First-principles data

* Mg3O8Ta2 [C2/c]: HSE06 hybrid DFT computed min. direct gap 6.31 eV, crystal density 5.82 g/cm³, decomposition energy (negative if stable) 38 meV atom⁻¹
* O7Ru2Y2 pyrochlore, (211) face: r2SCAN meta-GGA E_surf 1.81 J/m2
* MgS14Si2Y6 [P3]: r2SCAN meta-GGA computed VBM–CBM gap 2.53 eV; vs lab value: MgS14Si2Y6 (hexagonal, P63): band gap 2.26 eV
* Heusler Au2InTh, (110) face: r2SCAN+rVV10 E_surf 1.30 J/m2
* AlGa7Gd8O24 [P-1], U: 5, valence: 3: r2SCAN+U, with Gd³⁺ and U = 5 eV uppermost filled 4f level position calculated with r2SCAN + Hubbard U -4.7 eV, lowest-lying empty 4f level position calculated with r2SCAN + Hubbard U 7.1 eV
* Fe2GaNi5 [Cmmm], (100) face: r2SCAN meta-GGA E_surf 2.18 J/m2
* Pd9Si2 [Pnma]: r2SCAN meta-GGA net magnetic moment μ 0.00 Bohr magnetons per atom
* GeSe2 [Fdd2]: r2SCAN meta-GGA G-modulus 10 GPa, tensile modulus 23 GPa; vs lab value: GeSe2 (amorphous): shear modulus 10 GPa, Young's modulus 27.5 GPa